Calculated properties

Task: estimate the r2SCAN molecular dynamics result for the recoil ejection of F from the surface of reconstructed amorphous InGaZnO4 with OH, plus 5.2 HF per nm² (6.383 eV primary knock-on atom F, 0.69 Å deeper than the outermost atom, 1 F–Zn bond to the slab, directed along the normal toward vacuum, 1.16 nm² cell, 0 K, one simulation) (remark: the fragment may still share charge with the slab where its flight was stopped; a learned potential made the glass).
Answer: potential energy change at 56.75 fs 3.55 eV, potential energy change at 67.25 fs 3.77 eV and potential energy change at 79.25 fs 3.99 eV

Q: What does harmonic transition-state theory on r2SCAN+rVV10//rev-vdW-DF2 give for the reaction CNH2* → CNH* + H* on Al/Cu-terminated θ-CuAl2(101) (remark: the same calculation in rev-vdW-DF2 missed its lab check on barriers)?
A: The log10 of the forward rate coefficient in s⁻¹ at 200 °C is 3.6, the log10 of the forward rate coefficient in s⁻¹ at 300 °C is 5.3, the log10 of the forward rate coefficient in s⁻¹ at 400 °C is 6.5 and the log10 of the reverse rate constant in s⁻¹ at 300 °C, per site at unit coverages is 2.3.

Task: estimate the RPBE//rev-vdW-DF2 result for the reaction (EtCp)* → cyclo[C(CHCH3)CHCHCHCH]* + H* on Al-terminated NiAl(100) (remark: not checked against measurements).
Answer: surface reaction energy ΔE, each adsorbate in its own cell -0.16 eV

Q: What does r2SCAN with semicore states give for an O atom (bonded to 3 In and 1 Ga at 1.91 to 2.30 Å) in amorphous oxide with a metal composition of In:Ga:Zn = 10:1:1 (no defects, quench #6) (remark: such values missed their lab check; a learned potential made the glass)?
A: The ¹⁷O QCC (C_Q) is 3.35 MHz.

Task: estimate the HSE result for the F–Ga complex (FO–GaZr) in monoclinic ZrO2 (charge -1, spin 1/2, on the O site with 3 Zr at a mean 2.09 Å, about C1 symmetry, nucleus: O with 3 Zr at 2.10 to 2.20 Å and 1 Ga at 2.27 Å, 2.27 Å from the atom with the most spin) (remark: this charge is never the stable one; the sign means little, as η is near 1).
Answer: ¹⁷O quadrupolar coupling constant CQ 0.61 MHz and electric field gradient asymmetry parameter 0.97

Task: estimate the r²SCAN result for an In atom (with a share of the trapped electrons; neighbours O at 2.06, 2.21, 2.22 and 2.24 Å; nearest metal In at 3.01 Å; 1.94 Å from the defect) at an O vacancy (charge 0; the missing O was bonded to 3 In; nearest metals In at 1.8 Å, In at 1.9 Å, In at 2.4 Å, Zn at 3.0 Å and In at 3.8 Å) in non-crystalline In-Zn oxide of metal composition In:Zn = 5:1 (remark: a learned potential made the glass).
Answer: change in atomic-sphere s occupancy Δns (same atom, with the defect minus without) 0.07

Q: What does LC-ωPBE-D3(BJ)/SMD//B3LYP-D4 give for the aqueous cleavage of the Si-O bond of Si(OH)3-OH by F⁻ (no further explicit waters, etchant at 1 mol/L, associative path) (remark: this method missed its lab check; with so few waters the separated reactants lie too high, so the etchant seems too reactive)?
A: The Gibbs free energy of the reactant complex relative to the separated reactants at 25 °C is -36.8 kJ mol⁻¹, the ΔG of TS1 for Si-F bond formation at 25 °C with respect to the separate reactants is -16.4 kJ mol⁻¹, the G_rel of the intermediate (adduct, 25 °C, separated reactants as reference) is -39.4 kJ mol⁻¹, the G(TS2) − G(separated reactants) for Si–O bond breaking with H transfer at 25 °C is 25.9 kJ mol⁻¹ and the ΔG of the product complex vs. separated reactants (25 °C) is -32.4 kJ mol⁻¹.

Task: estimate the PBEsol ΔSCF on r2SCAN+rVV10 geometries result for an S atom (in SH; bonded to H, and to In of the surface) of the adsorbed product of the step H2S → SH* + H* (H2S dissociates at a bond to H) on clean InAs(110) slab (surface coverage 0.64 nm⁻²) (remark: not checked against measurements; the product may have lower forms).
Answer: S 2p3/2 chemical shift referenced to the sulfur atom bonded to 2 H in the free H2S molecule -4.13 eV

Task: estimate the rev-vdW-DF2 result for RuCpEt(CO)2 adsorbed on bare Cu(111) (adsorbed without dissociation, 1.14/nm²).
Answer: shortest bond length between an C atom of the adsorbate and an Cu atom of the surface 2.04 angstrom

Task: estimate the ωB97M-V/SMD//B3LYP-D4 result for the aqueous first transition state for cleaving the Si-O bond of SiH(GeH3)2-OH (a SiGe cluster) by acid hydrolysis involving H3O⁺ (3 further explicit waters, etchant at 1 mol/L, associative path; at this point: Si-O forms and H transfer).
Answer: WBI of the Si–O bond to the leaving group 0.52, intrinsic atomic orbital (IAO) charge on the Si center 0.68 e, IAO atomic charge on the departing O atom -0.75 e and Wiberg bond index of the forming Si–O bond 0.18

Task: estimate the r2SCAN+rVV10 result for rock salt AlN with Be on 12.5% of the cation sites and Hf on 12.5% of the cation sites (stress-free, one quasi-random Al36Be6Hf6N48 cell).
Answer: average AIM (Bader) charge of Al 2.54 e, average AIM (Bader) charge of Hf 2.41 e, average AIM (Bader) charge of Be 1.74 e and average AIM (Bader) charge of N -2.42 e

Task: estimate the optB88-vdW on rev-vdW-DF2 geometries result for an ordered monolayer of the amine C6H7N (R-NH2 → RNH2*, R = phenyl) on adsorbate-free Ni(111) surface (4.81 molecules per square nanometre, with 2 in the computational cell) (remark: this kind of calculation missed its lab check; such changes were mostly too negative; noisy by about 0.05 eV).
Answer: ΔWF upon coating -2.71 eV

Task: estimate the rev-vdW-DF2 result for the band of the O-H stretch of hydrogen-bonded OH bonded to two Al (the highest in wavenumber of 4 such; one mode per cell) at the reacting site after the step O-H* + (O)2HfCl2* → (O)3HfCl* + HCl (earlier: HfCl4 binds at O-H and loses Cl as HCl, then the grafted group loses Cl as HCl to another O-H) on hydroxylated α-Al2O3(0001) surface with 15.3 bridging OH groups per nm² (cell area 1.4 nm²) (remark: such values missed their lab check in r2SCAN+rVV10; the product may have lower forms).
Answer: harmonic normal-mode frequency 3699 cm⁻¹

Task: estimate the HSE06 ΔSCF on r2SCAN+rVV10 geometries result for a Si atom (in C4H13N2Si; bonded to H and 2 N, and to N of the surface) of the adsorbed product of the step N-SiH2(NEt2)* + NH2 → N-SiH(NH2)(NEt2)* + H (earlier: SiH2(NEt2)2 binds at N-H and loses NEt2 as HNEt2) on NH2- and NH-covered beta-phase Si3N4(0001) (6.0 and 6.0 per nm², respectively) (surface coverage 0.67 nm⁻²) (remark: its lab check passed, but had no case like this; the product may have lower forms).
Answer: Si 2p3/2 BE (vs. E_vac of the adsorbate-free surface, one-point calibration to experiment) 105.13 eV and EB(Si 2p3/2) − EB(substrate Si 2p3/2) 0.45 eV

Task: estimate the r²SCAN result for hexagonal wurtzite-phase CdS, space group P6₃mc (No. 186), with Cl on 6.25% of the S sites (1.2×10^21 cm^-3) (neutral dopant superlattice, r2SCAN+rVV10 cell parameters of the undoped host) (remark: the same calculation in HSE06 missed its lab check).
Answer: relative SOC correction to m_opt for the undoped host with rigid bands at the same electron concentration n 0.0 %

Task: estimate the result of a mean-field microkinetic model on RPBE//rev-vdW-DF2 (worse than guessing on published processes) for thermal ALD of Ru on Ru(10-15) from Ru(PhEt)(chd), then O2, then H2 (doses: 10 Pa for 2 s then 100 Pa for 10 s then 100 Pa for 10 s, with 5 s purges, PhEt: ethylbenzene, chd: 1,3-cyclohexadiene) (remark: this model missed its lab check; every site acts as a step edge in the model; the precursor already loosens a ligand as it lands; the model has no sink for the precursor's carbon, so any that stays limits growth; no sign that the precursor is stable; the window has gaps; near this end, growth that counts as self-limited may still rise with the dose).
Answer: upper bound of the ALD temperature window, 50–400 °C scan 200 °C

Task: estimate the r2SCAN-D4/SMD//B3LYP-D4 result for Si-Si bond cleavage in the anion SiF3-SiH2BH3⁻ by HF2⁻ in aqueous solution (B-doped Si cluster model) (3 further explicit waters, etchant at 1 mol/L) (remark: this method missed its lab check; continuum solvation is poor at so high a charge).
Answer: Gibbs free energy of the reactant complex relative to the separated reactants at 25 °C 30.0 kJ mol⁻¹ and ΔG of the product complex vs. separated reactants (25 °C) -131.7 kJ mol⁻¹

Task: estimate the rev-vdW-DF2 with HSE06 band edges result for Te-site B (BTe) in Bi3SbTe6 (R-3m) (ordered alloy, Wyckoff position 3a, coordinated by 6 Bi at an average distance of 3.26 Å, chemical potentials referenced to the elemental phases) (remark: not checked against measurements).
Answer: ΔHf (EF = E_VBM + Eg/2) 3.94 eV and thermodynamically stable charge state at EF = E_VBM + Eg/2 -3 e

Task: estimate the LAK on r2SCAN geometries result for an In atom (bonded to 5 O at 2.03 to 2.17 Å) in In2O3 in the amorphous state (no defects, quench #5) (remark: such values missed their lab check, which had only other elements; a learned potential made the glass).
Answer: ¹¹⁵In quadrupole coupling C_Q (eQV_zz/h) 147 MHz

Task: estimate the optB86b-vdW result for a HfS2-supported PtSSe layer (Se-Pt-S bottom to top) in AbC BcA registry (bottom-up stacking notation, uppercase anions, strained into a commensurate 1×1 cell) (remark: not checked against measurements).
Answer: VBM relative to the vacuum level above -6.511 eV and CBM energy referenced to the top-surface vacuum level -5.974 eV

Task: estimate the binary-encounter-Bethe (BEB) theory on G0W0 levels//ωB97X-D3(BJ) result for gaseous Mo(NCMe)2 (name: bis(acetonitrile)molybdenum) (remark: not checked against measurements).
Answer: total electron-impact ionization cross section at 8 eV 0.0357 Å², total electron-impact ionization cross section at 10 eV 0.979 Å², total electron-impact ionization cross section at 12 eV 2.05 Å², total electron-impact ionization cross section at 15 eV 4.32 Å², total electron-impact ionization cross section at 20 eV 8.80 Å² and total electron-impact ionization cross section at 30 eV 14.7 Å²

Q: What does HSE give for O-site Te (TeO) in wurtzite ZnO (net spin moment: 0 μB for charge +2, 1 μB for charge +1) (remark: a lower electronic state was found; one vibration describes it poorly; from an extrapolated curve; such barriers missed their lab check, and real ones can be far lower)?
A: The classical electron-capture energy barrier from the crossing of the configuration-coordinate curves, initial charge +2 is 0.00 eV, the electron capture barrier from Marcus theory (initial charge state +2) is 0.00 eV and the hole capture barrier from Marcus theory (initial charge state +1) is 0.10 eV.

Task: estimate the HISS result for Sb on Y's site in cubic Y2O3 (Ia-3) (on the Y site with 6 O neighbours at a mean 2.28 Å, net spin 1 μB at charge +1 and 0 μB at charge 0) (remark: one charge is never the lowest (negative U); the host also self-traps holes; such values missed their lab check).
Answer: full width at half maximum of the emission band at 0 K for hole capture at charge 0 0.56 eV

Q: What does CCSD(T) with a fixed core hole on r2SCAN+rVV10 geometries give for a C atom (bonded to 3 H and Si; one of 2 alike) of gaseous dimethylsilane (SiH2Me2) (gas phase, single molecule)?
A: The C 1s chemical shift referenced to the carbon atom bonded to 4 H in the free CH4 molecule is -0.73 eV.